C13H13AgN2O2S in P-1, No. 2 by r2SCAN+rVV10 => 44 component of the elastic stiffness tensor in Voigt notation 9.3 GPa, 55 component of the elastic stiffness tensor in Voigt notation 9.8 GPa, 66 component of the elastic stiffness tensor in Voigt notation 7.9 GPa, 14 component of the elastic stiffness tensor in Voigt notation 0.2 GPa, 15 component of the elastic stiffness tensor in Voigt notation -1.4 GPa, 16 component of the elastic stiffness tensor in Voigt notation 0.5 GPa
BaAu2Zn2 in P4/nmm, No. 129 by r2SCAN meta-GGA => 11 component of the elastic stiffness tensor in Voigt notation 99.0 GPa, 12 component of the elastic stiffness tensor in Voigt notation 39.2 GPa, 13 component of the elastic stiffness tensor in Voigt notation 57.0 GPa, 33 component of the elastic stiffness tensor in Voigt notation 82.3 GPa, 44 component of the elastic stiffness tensor in Voigt notation 21.9 GPa, 66 component of the elastic stiffness tensor in Voigt notation 5.5 GPa
LaRhSi2 in Cmcm, No. 63 by r2SCAN meta-GGA => 44 component of the elastic stiffness tensor in Voigt notation 61.1 GPa, 55 component of the elastic stiffness tensor in Voigt notation 34.1 GPa, 66 component of the elastic stiffness tensor in Voigt notation 61.4 GPa
AgScP2Se6 in P-31c, No. 163 by r2SCAN+rVV10 => 11 component of the elastic stiffness tensor in Voigt notation 77.8 GPa, 12 component of the elastic stiffness tensor in Voigt notation 34.4 GPa, 13 component of the elastic stiffness tensor in Voigt notation 10.3 GPa, 33 component of the elastic stiffness tensor in Voigt notation 29.8 GPa, 44 component of the elastic stiffness tensor in Voigt notation 10.6 GPa, 15 component of the elastic stiffness tensor in Voigt notation -3.5 GPa
LaPdCu2Ga2 in Cmmm, No. 65 by r2SCAN meta-GGA => 44 component of the elastic stiffness tensor in Voigt notation 47.7 GPa, 55 component of the elastic stiffness tensor in Voigt notation 50.5 GPa, 66 component of the elastic stiffness tensor in Voigt notation 41.2 GPa
ScCrPd6 in P4/mmm, No. 123 by r2SCAN meta-GGA => 11 component of the elastic stiffness tensor in Voigt notation 200 GPa, 12 component of the elastic stiffness tensor in Voigt notation 145 GPa, 13 component of the elastic stiffness tensor in Voigt notation 139 GPa, 33 component of the elastic stiffness tensor in Voigt notation 203 GPa, 44 component of the elastic stiffness tensor in Voigt notation 87.5 GPa, 66 component of the elastic stiffness tensor in Voigt notation 93.8 GPa
Co8Ni in I4/mmm, No. 139 by r2SCAN meta-GGA => 11 component of the elastic stiffness tensor in Voigt notation 377 GPa, 12 component of the elastic stiffness tensor in Voigt notation 61.3 GPa, 13 component of the elastic stiffness tensor in Voigt notation 170 GPa, 33 component of the elastic stiffness tensor in Voigt notation 285 GPa, 44 component of the elastic stiffness tensor in Voigt notation 156 GPa, 66 component of the elastic stiffness tensor in Voigt notation 56.0 GPa
Ta2NiPt9 in P4/mmm, No. 123 by r2SCAN meta-GGA => 11 component of the elastic stiffness tensor in Voigt notation 358 GPa, 12 component of the elastic stiffness tensor in Voigt notation 214 GPa, 13 component of the elastic stiffness tensor in Voigt notation 209 GPa, 33 component of the elastic stiffness tensor in Voigt notation 345 GPa, 44 component of the elastic stiffness tensor in Voigt notation 131 GPa, 66 component of the elastic stiffness tensor in Voigt notation 135 GPa
PdSbSe4 in C2/m, No. 12 by r2SCAN+rVV10 => 44 component of the elastic stiffness tensor in Voigt notation 27.8 GPa, 55 component of the elastic stiffness tensor in Voigt notation 9.2 GPa, 66 component of the elastic stiffness tensor in Voigt notation 4.9 GPa, 15 component of the elastic stiffness tensor in Voigt notation -1.2 GPa, 25 component of the elastic stiffness tensor in Voigt notation 2.6 GPa, 35 component of the elastic stiffness tensor in Voigt notation -12.2 GPa
MgTi4Se8 in C2/m, No. 12 by r2SCAN meta-GGA => 11 component of the elastic stiffness tensor in Voigt notation 116 GPa, 12 component of the elastic stiffness tensor in Voigt notation 27.8 GPa, 13 component of the elastic stiffness tensor in Voigt notation 20.0 GPa, 22 component of the elastic stiffness tensor in Voigt notation 114 GPa, 23 component of the elastic stiffness tensor in Voigt notation 21.3 GPa, 33 component of the elastic stiffness tensor in Voigt notation 61.1 GPa
Bi2SiO5 in Cmc2_1, No. 36 by r2SCAN meta-GGA => 44 component of the elastic stiffness tensor in Voigt notation 48.3 GPa, 55 component of the elastic stiffness tensor in Voigt notation 43.6 GPa, 66 component of the elastic stiffness tensor in Voigt notation 62.2 GPa
CaAg6F12 in P1, No. 1 by r2SCAN meta-GGA => 44 component of the elastic stiffness tensor in Voigt notation 9.4 GPa, 55 component of the elastic stiffness tensor in Voigt notation 19.9 GPa, 66 component of the elastic stiffness tensor in Voigt notation 7.1 GPa, 14 component of the elastic stiffness tensor in Voigt notation 1.3 GPa, 15 component of the elastic stiffness tensor in Voigt notation 7.9 GPa, 16 component of the elastic stiffness tensor in Voigt notation -4.9 GPa
Zr2CrPd9 in P4/mmm, No. 123 by r2SCAN meta-GGA => 11 component of the elastic stiffness tensor in Voigt notation 255 GPa, 12 component of the elastic stiffness tensor in Voigt notation 135 GPa, 13 component of the elastic stiffness tensor in Voigt notation 135 GPa, 33 component of the elastic stiffness tensor in Voigt notation 248 GPa, 44 component of the elastic stiffness tensor in Voigt notation 98.6 GPa, 66 component of the elastic stiffness tensor in Voigt notation 98.5 GPa
Mg2As2O5 in P-1 by r2SCAN meta-GGA => 24 component of the elastic stiffness tensor in Voigt notation -14.4 GPa, 25 component of the elastic stiffness tensor in Voigt notation 2.0 GPa, 26 component of the elastic stiffness tensor in Voigt notation -14.6 GPa, 34 component of the elastic stiffness tensor in Voigt notation -17.0 GPa, 35 component of the elastic stiffness tensor in Voigt notation 0.2 GPa, 36 component of the elastic stiffness tensor in Voigt notation 3.2 GPa
33R-SiC by r2SCAN meta-GGA => 11 component of the elastic stiffness tensor in Voigt notation 524 GPa, 12 component of the elastic stiffness tensor in Voigt notation 110 GPa, 13 component of the elastic stiffness tensor in Voigt notation 51.5 GPa, 33 component of the elastic stiffness tensor in Voigt notation 575 GPa, 44 component of the elastic stiffness tensor in Voigt notation 174 GPa, 14 component of the elastic stiffness tensor in Voigt notation 5.0 GPa
BaNi2Al in Pmmn by r2SCAN meta-GGA => 44 component of the elastic stiffness tensor in Voigt notation 12.7 GPa, 55 component of the elastic stiffness tensor in Voigt notation 12.0 GPa, 66 component of the elastic stiffness tensor in Voigt notation 33.2 GPa
MgCdZn2S4 in I-42m by r2SCAN meta-GGA => 11 component of the elastic stiffness tensor in Voigt notation 86.4 GPa, 12 component of the elastic stiffness tensor in Voigt notation 58.1 GPa, 13 component of the elastic stiffness tensor in Voigt notation 58.3 GPa, 33 component of the elastic stiffness tensor in Voigt notation 92.6 GPa, 44 component of the elastic stiffness tensor in Voigt notation 34.8 GPa, 66 component of the elastic stiffness tensor in Voigt notation 38.4 GPa
Ca3LaZn4 in P4/mmm by r2SCAN meta-GGA => 11 component of the elastic stiffness tensor in Voigt notation 81.6 GPa, 12 component of the elastic stiffness tensor in Voigt notation 12.7 GPa, 13 component of the elastic stiffness tensor in Voigt notation 25.6 GPa, 33 component of the elastic stiffness tensor in Voigt notation 68.3 GPa, 44 component of the elastic stiffness tensor in Voigt notation 30.7 GPa, 66 component of the elastic stiffness tensor in Voigt notation 18.2 GPa
Ta4NbGeB2 in I4/mcm, No. 140 by r2SCAN meta-GGA => 11 component of the elastic stiffness tensor in Voigt notation 479 GPa, 12 component of the elastic stiffness tensor in Voigt notation 123 GPa, 13 component of the elastic stiffness tensor in Voigt notation 144 GPa, 33 component of the elastic stiffness tensor in Voigt notation 424 GPa, 44 component of the elastic stiffness tensor in Voigt notation 178 GPa, 66 component of the elastic stiffness tensor in Voigt notation 151 GPa
Au3GaSn2 in I4/mmm, No. 139 by r2SCAN meta-GGA (remark: elastically unstable) => 11 component of the elastic stiffness tensor in Voigt notation 90.7 GPa, 12 component of the elastic stiffness tensor in Voigt notation 94.0 GPa, 13 component of the elastic stiffness tensor in Voigt notation 52.2 GPa, 33 component of the elastic stiffness tensor in Voigt notation 160 GPa, 44 component of the elastic stiffness tensor in Voigt notation -3.5 GPa, 66 component of the elastic stiffness tensor in Voigt notation 44.0 GPa
Sr2Mg2Zn in C2/c, No. 15 by r2SCAN meta-GGA => 44 component of the elastic stiffness tensor in Voigt notation 14.9 GPa, 55 component of the elastic stiffness tensor in Voigt notation 16.9 GPa, 66 component of the elastic stiffness tensor in Voigt notation 11.1 GPa, 15 component of the elastic stiffness tensor in Voigt notation -7.8 GPa, 25 component of the elastic stiffness tensor in Voigt notation 2.2 GPa, 35 component of the elastic stiffness tensor in Voigt notation 2.1 GPa
Cr3O8 in Pnnm, No. 58 by r2SCAN+U => 44 component of the elastic stiffness tensor in Voigt notation 37.3 GPa, 55 component of the elastic stiffness tensor in Voigt notation 18.3 GPa, 66 component of the elastic stiffness tensor in Voigt notation 64.7 GPa
Ni5Ge in C2/m, No. 12 by r2SCAN meta-GGA => 46 component of the elastic stiffness tensor in Voigt notation -3.9 GPa
TbRhGe2 in Immm, No. 71 by r2SCAN meta-GGA => 11 component of the elastic stiffness tensor in Voigt notation 203 GPa, 12 component of the elastic stiffness tensor in Voigt notation 58.1 GPa, 13 component of the elastic stiffness tensor in Voigt notation 100 GPa, 22 component of the elastic stiffness tensor in Voigt notation 247 GPa, 23 component of the elastic stiffness tensor in Voigt notation 79.0 GPa, 33 component of the elastic stiffness tensor in Voigt notation 184 GPa